Computed values

SnBi4S7 in P-3m1, Cl-for-S substitution (Cl_{S}) (site 2 of 4), 1 of 21 replaced | r2SCAN+rVV10 | calculated max. energy gap near E_F 0.834 eV | calculated E_gap (HOMO-LUMO) 0.000 eV
2H-NbS2 in P63/mmc | r2SCAN-L | N(E) within ~0.4 eV of E_F 0.716 states/eV per atom
KNbO3 in Pm, Zr substituting for K, 1 in 6 | HSE06 hybrid DFT (remark: doubtful) | total spin moment m_s of the cell 0.500 Bohr magnetons | highest spin moment of any atom 0.080 Bohr magnetons
Nb2RhCo2 in P4/mbm, neutral Co vacancy (V_{Co}), 30 atoms per supercell, pure elements as reference | r2SCAN meta-GGA | ΔE_f 0.57 eV
Pt6PdSn in P4/mmm, Si-for-Sn substitution (Si_{Sn}), 1 of 4 replaced | r2SCAN meta-GGA | lattice constant a 3.928 Å | unit cell dimension c 8.099 Å | mean dopant–neighbour distance over the 12 closest atoms 2.791 Å | volumetric strain based on volume per atom -0.561 %
FrNa2Bi, slab cut parallel to the (010) plane, thickness t ≈ 8 Å (ordered-cell indices), Li substitution at the outermost Na sites | HSE06 hybrid DFT | ionisation energy 3.47 eV
U2Ni3Al in P63/mmc, (10-10) facet, thickness t = 13.4 Å | DFT (PBEsol) | net spin moment 0.41 μB per atom
Rh2PdSi2 in P4/mbm | SevenNet-0 (machine-learned potential) | elastic stiffness coefficient c44 30.22 GPa | VRH Poisson's ratio 0.421 | polycrystalline P-wave velocity 5.332 km s⁻¹ | transverse acoustic velocity v_T in polycrystalline form 1.972 km s⁻¹ | θ_D^el 278.2 K
YLuTa2O8 in I-4 | MACE-MPA-0 (machine-learned potential) | atomic volume 12.5 Å^3/atom
Ta2TiC2Si in I4mm, neutral Si vacancy (V_{Si}), 30 atoms per supercell, pure elements as reference | SevenNet-0 (machine-learned potential) (remark: doubtful: it relaxed to a cell whose proportions differ from the given one's by over 8%) | ΔE_f 1.74 eV
Cs2Cd2OSe2 in C2/m, (010) facet, thickness t = 6.5 Å | r2SCAN meta-GGA | electron affinity 2.45 eV
Ca6PdBi2, slab cut parallel to the (10-10) plane, thickness t ≈ 7 Å (ordered-cell indices), Sr substitution at the outermost Ca sites | TM | WF 2.70 eV
ordered GaTe0.5S0.5, neutral Ga antisite on the S site (Ga_{S}) in a sheet, 48 atoms per supercell, pure elements as reference | PET-MAD-S 1.6 (machine-learned potential) | ΔE_f 2.45 eV
FeRh2Ge in I4/mmm, (100) facet, thickness t = 7.9 Å | PBEsol+DMFT | calculated E_g 0.00 eV
BaZn2 in Imma, (110) facet, thickness t = 8.4 Å | HSE06 hybrid DFT | calculated E_g 0.00 eV
Ca4Ag2Ga in R-3m, (0001) surface, 8.3 Å film | r2SCAN meta-GGA | average distance from each atom to its closest neighbor 3.086 Å | film thickness (nucleus to nucleus) 6.261 Å | shortest interatomic distance d_min 3.053 Å
Ti4Mo in I4/m, (100) facet, thickness t = 7.2 Å | HSE06 hybrid DFT (remark: doubtful: it includes the strain energy of another functional's geometry) | E_surf 2.51 J m-2
AgBrCl, neutral Ag vacancy in a sheet, 36-atom cell | r2SCAN meta-GGA | WF 6.81 eV
ordered InP0.5Sb0.5 in P21/m, (010) facet, thickness t = 5.5 Å | PET-OMAD-S (machine-learned potential) | E_surf 0.42 J m-2
Y2IrSi2 in C2/m, Rh-for-Ir substitution (Rh_{Ir}), 1 of 6 replaced | PET-OMat-S (machine-learned potential) | energy of substitution 0.00 eV
La3GeN in P4/mbm, (100) surface, 7.0 Å film | r2SCAN+rVV10+SOC | WF 2.64 eV
Sr3In4O9 in R32 | N12 | formation energy per atom -1.95 eV per atom
CoNb3S6 in P6322, Sn substituting for Nb (site 1 of 2), 1 in 12 | r2SCAN meta-GGA | mean dopant–neighbour distance over the 6 closest atoms 2.624 Å | volumetric strain based on volume per atom 1.909 %
laurionite-type SrHOI, (010) facet, thickness t = 4.2 Å | r2SCAN+D3(BJ) | E_surf 0.40 J m-2
Ir2Si in Pnma, Ge-for-Si substitution (Ge_{Si}), 1 of 8 replaced | DFT (PBEsol) | energy of substitution 1.22 eV
Si2Te, neutral Si vacancy (V_{Si}) (next to 4 Si) in a sheet, simulation box of 24 atoms | HSE06 hybrid DFT (remark: doubtful) | WF 4.78 eV
NbTi5C6 in P-3m1, Mg-for-Ti substitution (Mg_{Ti}) (site 1 of 3), 1 of 20 replaced | r2SCAN meta-GGA | lattice constant a 3.092 Å | unit cell dimension c 15.06 Å | mean dopant–neighbour distance over the 6 closest atoms 2.246 Å | volumetric strain based on volume per atom 0.591 %
CuAu5Sn4 in I4 | PET-MAD-S 1.6 (machine-learned potential) | elastic stiffness coefficient c44 10.47 GPa | VRH Poisson's ratio 0.435 | polycrystalline P-wave velocity 2.832 km s⁻¹ | transverse acoustic velocity v_T in polycrystalline form 0.960 km s⁻¹ | θ_D^el 118.0 K
Ir4Rh3 in I4/mmm, (101) facet, thickness t = 8.0 Å | vdW-DF2 | WF 5.28 eV
Co2Ru4Ni6Cu3 in C2/m | DFT (PBEsol) | volumetric mass density 10.29 g/cm^3 | average distance from each atom to its closest neighbor 2.494 Å | lattice constant a 4.420 Å | lattice constant b 7.667 Å | unit cell dimension c 10.14 Å | interaxial angle β in the conventional cell 90.14 °
SrNiCuZn in R3m, Mn-for-Ni substitution (Mn_{Ni}), 1 of 8 replaced | DFT (PBEsol) | energy of substitution 1.23 eV
ordered SnS1.25Se0.25Te0.5 in Pm | r2SCAN+D3(BJ)+SOC | N(E) within ~0.4 eV of E_F 0.192 states/eV per atom